Computed values

Task: estimate the r²SCAN + spin-orbit coupling result for holes in Ba2Cu2HfS5 in C2/m (remark: The undoped crystal's own electrons and holes change the coefficient by 10 μV/K or more up to 10¹⁹ per cm³ at 600 K and up to 10²⁰ at 900 K, and the second set's often at heavier doping and lower temperature too. Those values, of which some even have their sign reversed, hang on the gap, and on giving electrons and holes the same relaxation time. r2SCAN usually makes a gap too narrow. HSE06 gives these bands a gap of 1.07 eV).
Answer: highest power factor over relaxation time (300 K) 6.5 ×10¹⁰ W/(m K² s), highest power factor over relaxation time (600 K) 18 ×10¹⁰ W/(m K² s) and highest power factor over relaxation time (900 K) 29 ×10¹⁰ W/(m K² s)

Task: estimate the r²SCAN + spin-orbit coupling result for electron carriers in tetragonal AgGa3As2Se2 in P-4m2, no. 115 (remark: The undoped crystal's own electrons and holes change the coefficient by 10 μV/K or more up to 10¹⁸ per cm³ at 900 K, and the second set's often at heavier doping and lower temperature too. Those values hang on the gap, and on giving electrons and holes the same relaxation time. r2SCAN usually makes a gap too narrow. HSE06 gives these bands a gap of 0.87 eV).
Answer: highest power factor over relaxation time (with a coefficient of at least 100 microvolt per K, 600 K) 2.7 ×10¹⁰ W/(m K² s)

Q: What does r²SCAN + spin-orbit coupling give for electron carriers in trigonal Dy2O2(CN2) in P-3m1, no. 164?
A: The highest power factor over relaxation time (with a coefficient of at least 100 microvolt per K, 300 K) is 3.8 ×10¹⁰ W/(m K² s) and the highest power factor over relaxation time (with a coefficient of at least 100 microvolt per K, 600 K) is 19 ×10¹⁰ W/(m K² s).

Q: What does r²SCAN + spin-orbit coupling give for electrons in BaCu2SnS4 in C2?
A: The highest power factor over relaxation time (300 K) is 2.4 ×10¹⁰ W/(m K² s), the highest power factor over relaxation time (600 K) is 6.1 ×10¹⁰ W/(m K² s) and the highest power factor over relaxation time (900 K) is 10 ×10¹⁰ W/(m K² s).

Q: What does HSE06 + spin-orbit coupling give for p-type carriers in rhombohedral Al2(CN2)3 in R-3c, no. 167?
A: The highest power factor over relaxation time (300 K) is 25 ×10¹⁰ W/(m K² s), the highest power factor over relaxation time (600 K) is 54 ×10¹⁰ W/(m K² s) and the highest power factor over relaxation time (900 K) is 70 ×10¹⁰ W/(m K² s).

Task: estimate the r²SCAN + spin-orbit coupling result for p-type carriers in orthorhombic Sb3AsS6 in Pmc21, no. 26 (remark: The undoped crystal's own electrons and holes change the coefficient by 10 μV/K or more up to 10¹⁸ per cm³ at 900 K, and the second set's often at heavier doping and lower temperature too. Those values hang on the gap, and on giving electrons and holes the same relaxation time. r2SCAN usually makes a gap too narrow. HSE06 gives these bands a gap of 1.42 eV).
Answer: highest power factor over relaxation time (300 K) 10 ×10¹⁰ W/(m K² s), highest power factor over relaxation time (600 K) 16 ×10¹⁰ W/(m K² s) and highest power factor over relaxation time (900 K) 26 ×10¹⁰ W/(m K² s)

Q: What does HSE06 + spin-orbit coupling give for electrons in CrVO4-type InPO4 in Cmcm?
A: The highest power factor over relaxation time (300 K) is 2.6 ×10¹⁰ W/(m K² s), the highest power factor over relaxation time (600 K) is 7.2 ×10¹⁰ W/(m K² s) and the highest power factor over relaxation time (900 K) is 13 ×10¹⁰ W/(m K² s).

Q: What does r²SCAN + spin-orbit coupling give for electrons in LaPt2B in P6222 (remark: The undoped crystal's own electrons and holes change the coefficient by 10 μV/K or more up to 10²¹ per cm³ at 300 K, up to 10²¹ at 600 K and up to 10²¹ at 900 K, and the second set's often at heavier doping and lower temperature too. Those values hang on the overlap, and on giving electrons and holes the same relaxation time. r2SCAN can close a real gap. HSE06 gives these bands no gap)?
A: The highest power factor over relaxation time (300 K) is 0.013 ×10¹⁰ W/(m K² s), the highest power factor over relaxation time (600 K) is 0.19 ×10¹⁰ W/(m K² s) and the highest power factor over relaxation time (900 K) is 0.54 ×10¹⁰ W/(m K² s).

Task: estimate the r²SCAN + spin-orbit coupling result for p-type carriers in tetragonal LiScO2 in I41/amd, no. 141.
Answer: highest power factor over relaxation time (300 K) 40 ×10¹⁰ W/(m K² s), highest power factor over relaxation time (600 K) 83 ×10¹⁰ W/(m K² s) and highest power factor over relaxation time (900 K) 110 ×10¹⁰ W/(m K² s)

Q: What does r²SCAN + spin-orbit coupling give for electron carriers in orthorhombic In2TiO5 in Cmcm, no. 63?
A: The highest power factor over relaxation time (300 K) is 7.0 ×10¹⁰ W/(m K² s), the highest power factor over relaxation time (600 K) is 17 ×10¹⁰ W/(m K² s) and the highest power factor over relaxation time (900 K) is 24 ×10¹⁰ W/(m K² s).

Q: What does HSE06 + spin-orbit coupling give for p-type carriers in tetragonal Ba4SrO5 in I4/m, no. 87?
A: The highest power factor over relaxation time (300 K) is 20 ×10¹⁰ W/(m K² s), the highest power factor over relaxation time (600 K) is 51 ×10¹⁰ W/(m K² s) and the highest power factor over relaxation time (900 K) is 71 ×10¹⁰ W/(m K² s).

Task: estimate the r²SCAN + spin-orbit coupling result for holes in HgCd2Se2S in Cmc21 (remark: The undoped crystal's own electrons and holes change the coefficient by 10 μV/K or more up to 10¹⁸ per cm³ at 600 K and up to 10¹⁹ at 900 K, and the second set's often at heavier doping and lower temperature too. Those values, of which some even have their sign reversed, hang on the gap, and on giving electrons and holes the same relaxation time. r2SCAN usually makes a gap too narrow. HSE06 gives these bands a gap of 1.11 eV).
Answer: highest power factor over relaxation time (with a coefficient of at least 100 microvolt per K, 300 K) 5.6 ×10¹⁰ W/(m K² s)

Q: What does r²SCAN + spin-orbit coupling give for p-type carriers in monoclinic Hg2CdTe3 in Cc, no. 9 (remark: The undoped crystal's own electrons and holes change the coefficient by 10 μV/K or more up to 10¹⁹ per cm³ at 300 K, up to 10¹⁹ at 600 K and up to 10²⁰ at 900 K, and the second set's often at heavier doping and lower temperature too. Those values, of which some even have their sign reversed, hang on the gap, and on giving electrons and holes the same relaxation time. r2SCAN can close a real gap. HSE06 gives these bands a gap of 0.18 eV)?
A: The highest power factor over relaxation time (with a coefficient of at least 100 microvolt per K, 600 K) is 13 ×10¹⁰ W/(m K² s).

Task: estimate the HSE06 + spin-orbit coupling result for electron carriers in cubic CdZn3S4 in P-43m, no. 215.
Answer: highest power factor over relaxation time (300 K) 1.8 ×10¹⁰ W/(m K² s), highest power factor over relaxation time (600 K) 4.9 ×10¹⁰ W/(m K² s) and highest power factor over relaxation time (900 K) 8.8 ×10¹⁰ W/(m K² s)

Q: What does r²SCAN + spin-orbit coupling give for p-type carriers in rhombohedral Cd5TeS4 in R3m, no. 160 (remark: The undoped crystal's own electrons and holes change the coefficient by 10 μV/K or more up to 10¹⁹ per cm³ at 300 K, up to 10¹⁹ at 600 K and up to 10²⁰ at 900 K, and the second set's often at heavier doping and lower temperature too. Those values, of which some even have their sign reversed, hang on the gap, and on giving electrons and holes the same relaxation time. r2SCAN can close a real gap. HSE06 gives these bands a gap of 0.31 eV)?
A: The highest power factor over relaxation time (with a coefficient of at least 100 microvolt per K, 600 K) is 3.1 ×10¹⁰ W/(m K² s).

Q: What does HSE06 + spin-orbit coupling give for electron carriers in orthorhombic SrCuScSeS2 in Cmcm, no. 63?
A: The highest power factor over relaxation time (300 K) is 4.4 ×10¹⁰ W/(m K² s), the highest power factor over relaxation time (600 K) is 13 ×10¹⁰ W/(m K² s) and the highest power factor over relaxation time (900 K) is 24 ×10¹⁰ W/(m K² s).

Q: What does r²SCAN + spin-orbit coupling give for electron carriers in monoclinic BaSrHfZrO6 in P21, no. 4?
A: The highest power factor over relaxation time (300 K) is 11 ×10¹⁰ W/(m K² s), the highest power factor over relaxation time (600 K) is 37 ×10¹⁰ W/(m K² s) and the highest power factor over relaxation time (900 K) is 70 ×10¹⁰ W/(m K² s).

Q: What does HSE06 + spin-orbit coupling give for p-type carriers in orthorhombic In4S3 in Pnnm, no. 58?
A: The highest power factor over relaxation time (300 K) is 5.7 ×10¹⁰ W/(m K² s), the highest power factor over relaxation time (600 K) is 16 ×10¹⁰ W/(m K² s) and the highest power factor over relaxation time (900 K) is 22 ×10¹⁰ W/(m K² s).

Q: What does r²SCAN + spin-orbit coupling give for electron carriers in cubic VRuAs in F-43m, no. 216 (remark: The undoped crystal's own electrons and holes change the coefficient by 10 μV/K or more up to 10¹⁹ per cm³ at 600 K and up to 10²⁰ at 900 K, and the second set's often at heavier doping and lower temperature too. Those values hang on the gap, and on giving electrons and holes the same relaxation time. r2SCAN usually makes a gap too narrow. HSE06 gives these bands a gap of 1.08 eV)?
A: The highest power factor over relaxation time (300 K) is 23 ×10¹⁰ W/(m K² s), the highest power factor over relaxation time (600 K) is 77 ×10¹⁰ W/(m K² s) and the highest power factor over relaxation time (900 K) is 130 ×10¹⁰ W/(m K² s).

Q: What does HSE06 hybrid DFT give for p-type carriers in tetragonal NdZnAsO in P4/nmm, no. 129?
A: The highest power factor over relaxation time (300 K) is 25 ×10¹⁰ W/(m K² s), the highest power factor over relaxation time (600 K) is 53 ×10¹⁰ W/(m K² s) and the highest power factor over relaxation time (900 K) is 76 ×10¹⁰ W/(m K² s).

Task: estimate the r²SCAN + spin-orbit coupling result for electrons in Sc(H2PO4)3 in R3c (remark: The electrons are so heavy that they may hop rather than move in bands, which the calculation assumes).
Answer: highest power factor over relaxation time (300 K) 8.8 ×10¹⁰ W/(m K² s), highest power factor over relaxation time (600 K) 7.7 ×10¹⁰ W/(m K² s) and highest power factor over relaxation time (900 K) 7.2 ×10¹⁰ W/(m K² s)

Task: estimate the r²SCAN + spin-orbit coupling result for electrons in Mg2ScNbN4 in P2/m (remark: The undoped crystal's own electrons and holes change the coefficient by 10 μV/K or more up to 10¹⁸ per cm³ at 600 K and up to 10¹⁹ at 900 K, and the second set's often at heavier doping and lower temperature too. Those values hang on the gap, and on giving electrons and holes the same relaxation time. r2SCAN usually makes a gap too narrow. HSE06 gives these bands a gap of 1.08 eV).
Answer: highest power factor over relaxation time (300 K) 3.4 ×10¹⁰ W/(m K² s), highest power factor over relaxation time (600 K) 12 ×10¹⁰ W/(m K² s) and highest power factor over relaxation time (900 K) 24 ×10¹⁰ W/(m K² s)

Task: estimate the r²SCAN + spin-orbit coupling result for electron carriers in rhombohedral Zn(NO3)2 in R-3, no. 148 (remark: The electrons are so heavy that they may hop rather than move in bands, which the calculation assumes).
Answer: highest power factor over relaxation time (300 K) 6.3 ×10¹⁰ W/(m K² s), highest power factor over relaxation time (600 K) 7.5 ×10¹⁰ W/(m K² s) and highest power factor over relaxation time (900 K) 8.1 ×10¹⁰ W/(m K² s)

Q: What does HSE06 hybrid DFT give for p-type carriers in B1 HoAs?
A: The highest power factor over relaxation time (300 K) is 1.8 ×10¹⁰ W/(m K² s), the highest power factor over relaxation time (600 K) is 5.6 ×10¹⁰ W/(m K² s) and the highest power factor over relaxation time (900 K) is 10 ×10¹⁰ W/(m K² s).

Q: What does r²SCAN + spin-orbit coupling give for electron carriers in chalcopyrite-type ZnGeP2?
A: The highest power factor over relaxation time (with a coefficient of at least 100 microvolt per K, 300 K) is 13 ×10¹⁰ W/(m K² s).

Task: estimate the r²SCAN + spin-orbit coupling result for p-type carriers in half-Heusler ZrPdSn (remark: The undoped crystal's own electrons and holes change the coefficient by 10 μV/K or more up to 10¹⁹ per cm³ at 600 K and up to 10²⁰ at 900 K, and the second set's often at heavier doping and lower temperature too. Those values, of which some even have their sign reversed, hang on the gap, and on giving electrons and holes the same relaxation time. HSE06 gives these bands a gap of 0.63 eV).
Answer: highest power factor over relaxation time (with a coefficient of at least 100 microvolt per K, 300 K) 12 ×10¹⁰ W/(m K² s)

Q: What does r²SCAN + spin-orbit coupling give for electron carriers in monoclinic InGeS3 in C2/m, no. 12 (remark: The undoped crystal's own electrons and holes change the coefficient by 10 μV/K or more up to 10¹⁸ per cm³ at 900 K, and the second set's often at heavier doping and lower temperature too. Those values hang on the gap, and on giving electrons and holes the same relaxation time. r2SCAN usually makes a gap too narrow. HSE06 gives these bands a gap of 1.41 eV)?
A: The highest power factor over relaxation time (with a coefficient of at least 100 microvolt per K, 300 K) is 8.7 ×10¹⁰ W/(m K² s).

Task: estimate the HSE06 + spin-orbit coupling result for electron carriers in orthorhombic Zn3Ti2O7 in Cmc21, no. 36.
Answer: highest power factor over relaxation time (300 K) 22 ×10¹⁰ W/(m K² s), highest power factor over relaxation time (600 K) 45 ×10¹⁰ W/(m K² s) and highest power factor over relaxation time (900 K) 55 ×10¹⁰ W/(m K² s)

Q: What does r²SCAN + spin-orbit coupling give for p-type carriers in trigonal Cd2SeS in P3m1, no. 156?
A: The highest power factor over relaxation time (300 K) is 5.7 ×10¹⁰ W/(m K² s), the highest power factor over relaxation time (600 K) is 18 ×10¹⁰ W/(m K² s) and the highest power factor over relaxation time (900 K) is 37 ×10¹⁰ W/(m K² s).

Q: What does HSE06 + spin-orbit coupling give for holes in PbZrO3 in R-3?
A: The highest power factor over relaxation time (300 K) is 4.2 ×10¹⁰ W/(m K² s), the highest power factor over relaxation time (600 K) is 12 ×10¹⁰ W/(m K² s) and the highest power factor over relaxation time (900 K) is 21 ×10¹⁰ W/(m K² s).

Q: What does HSE06 + spin-orbit coupling give for p-type carriers in orthorhombic SnICl in Pnma, no. 62?
A: The highest power factor over relaxation time (300 K) is 19 ×10¹⁰ W/(m K² s), the highest power factor over relaxation time (600 K) is 37 ×10¹⁰ W/(m K² s) and the highest power factor over relaxation time (900 K) is 45 ×10¹⁰ W/(m K² s).

Task: estimate the r²SCAN + spin-orbit coupling result for electron carriers in hexagonal SrIn2N2 in P63/mmc, no. 194 (remark: The undoped crystal's own electrons and holes change the coefficient by 10 μV/K or more up to 10¹⁸ per cm³ at 900 K, and the second set's often at heavier doping and lower temperature too. Those values hang on the gap, and on giving electrons and holes the same relaxation time. r2SCAN usually makes a gap too narrow. HSE06 gives these bands a gap of 1.12 eV).
Answer: highest power factor over relaxation time (300 K) 1.4 ×10¹⁰ W/(m K² s), highest power factor over relaxation time (600 K) 3.8 ×10¹⁰ W/(m K² s) and highest power factor over relaxation time (900 K) 6.5 ×10¹⁰ W/(m K² s)